Simulation summary

| formula | symmetry | case | theory | remark | result | experimental value |
|---|---|---|---|---|---|---|
| ordered PbSnSe<sub>0.75</sub>Te<sub>1.25</sub> | Cm, #8 | Bi on the Pb site (site 1 of 3), 1-in-8 replacement | hybrid DFT (HSE06) | - | calculated width of the largest electronic gap close to E<sub>F</sub> 0.345 eV; calculated E<sub>LUMO</sub> − E<sub>HOMO</sub> 0.000 eV | - |
| Zr<sub>2</sub>TiGeO<sub>8</sub> | P2, #3 | Al on the Ge site, 1-in-4 replacement | DFT (r2SCAN) | - | calculated width of the largest electronic gap close to E<sub>F</sub> 2.857 eV; calculated E<sub>LUMO</sub> − E<sub>HOMO</sub> 0.532 eV | - |
| Ge<sub>3</sub>N<sub>4</sub> (germanium nitride) | P31c, #159 | - | hybrid DFT (HSE06) | - | calculated width of the largest electronic gap close to E<sub>F</sub> 3.861 eV; calculated E<sub>LUMO</sub> − E<sub>HOMO</sub> 3.861 eV | - |
| ordered InP<sub>0.6</sub>As<sub>0.2</sub>Sb<sub>0.2</sub> | Cm, #8 | - | hybrid DFT (HSE06) | - | calculated width of the largest electronic gap close to E<sub>F</sub> 0.579 eV; calculated E<sub>LUMO</sub> − E<sub>HOMO</sub> 0.579 eV | - |
| Ca<sub>3</sub>Al<sub>2</sub>As<sub>4</sub> | C2/c, #15 | Ga on the Al site, 1-in-8 replacement | hybrid DFT (HSE06) | - | calculated width of the largest electronic gap close to E<sub>F</sub> 1.693 eV; calculated E<sub>LUMO</sub> − E<sub>HOMO</sub> 1.693 eV | - |
| SC16 gallium arsenide | - | P on the Ga site, 1-in-16 replacement | hybrid DFT (HSE06) | - | calculated width of the largest electronic gap close to E<sub>F</sub> 0.407 eV; calculated E<sub>LUMO</sub> − E<sub>HOMO</sub> 0.407 eV | undoped GaAs (F-43m): band gap = 1.43 eV (bulk) |
| NaLuRuH<sub>6</sub> | F-43m, #216 | Sc on the Lu site, 1-in-4 replacement | TASK | - | calculated width of the largest electronic gap close to E<sub>F</sub> 3.276 eV; calculated E<sub>LUMO</sub> − E<sub>HOMO</sub> 3.276 eV | - |
| Rb2Sb2Al2O7 | P-3m1 | F substituting for O (5-fold site), 1 in 14 | optB86b-vdW | - | calculated width of the largest electronic gap close to E<sub>F</sub> 1.869 eV; calculated E<sub>LUMO</sub> − E<sub>HOMO</sub> 0.506 eV | - |
| In<sub>2</sub>Si<sub>2</sub>O<sub>7</sub> (indium disilicate) | Fd-3m, #227 | Fe on the In site, 1-in-8 replacement | DD-RSH-CAM | - | calculated width of the largest electronic gap close to E<sub>F</sub> 5.270 eV; calculated E<sub>LUMO</sub> − E<sub>HOMO</sub> 5.270 eV; total spin moment m<sub>s</sub> of the cell 5 μB; highest spin moment of any atom 4.389 μB | - |
| hexagonal gallium nitride | - | Ni on the Ga site, 1-in-18 replacement | DFT (r2SCAN) | - | calculated width of the largest electronic gap close to E<sub>F</sub> 1.120 eV; calculated E<sub>LUMO</sub> − E<sub>HOMO</sub> 1.120 eV | undoped GaN (P63mc): band gap = 3.4 eV (bulk) |
| ZnN<sub>6</sub> | P1, #1 | In on the Zn site, 1-in-4 replacement | DD-r2SCANH | doubtful | calculated width of the largest electronic gap close to E<sub>F</sub> 3.011 eV | - |
| MgAg2MnO4 | P2/m | - | DFT-PBEsol | - | calculated width of the largest electronic gap close to E<sub>F</sub> 0.275 eV; calculated E<sub>LUMO</sub> − E<sub>HOMO</sub> 0.275 eV | - |
| spinel cadmium indate | - | Co on the In site, x_Co = 25% | HISS | - | calculated width of the largest electronic gap close to E<sub>F</sub> 3.871 eV; calculated E<sub>LUMO</sub> − E<sub>HOMO</sub> 3.871 eV | - |
| stannite Cu<sub>2</sub>HgSnSe<sub>4</sub> | I-42m, #121 | Al on the Sn site, 1-in-4 replacement | hybrid DFT (HSE06) | - | calculated width of the largest electronic gap close to E<sub>F</sub> 0.515 eV; calculated E<sub>LUMO</sub> − E<sub>HOMO</sub> 0.000 eV | undoped Cu2HgSnSe4 (stannite, I-42m): band gap = 0.17 eV (300 K, direct) |
| Sc5Ga3N8 | P2/m | - | hybrid DFT (HSE06) | - | calculated width of the largest electronic gap close to E<sub>F</sub> 2.186 eV; calculated E<sub>LUMO</sub> − E<sub>HOMO</sub> 2.186 eV | - |
| Mg<sub>4</sub>Zn<sub>3</sub>O<sub>7</sub> | Imm2, #44 | N on the O site (site 4 of 7), x_N = 2.86% | hybrid DFT (HSE06) | - | calculated width of the largest electronic gap close to E<sub>F</sub> 2.049 eV; calculated E<sub>LUMO</sub> − E<sub>HOMO</sub> 1.879 eV; total spin moment m<sub>s</sub> of the cell 1 μB; highest spin moment of any atom 0.550 μB | - |